Computed values

crystal	symmetry	system	theory	thermopower S with 1e+18 carriers/cm³ at room temperature [uV/K]	thermopower S with 1e+19 carriers/cm³ at room temperature [uV/K]	thermopower S with 1e+20 carriers/cm³ at room temperature [uV/K]	thermopower S with 1e+21 carriers/cm³ at room temperature [uV/K]
21H-silicon carbide	P3m1, No. 156	holes in the valence band	HSE06+SOC	586	389	209	77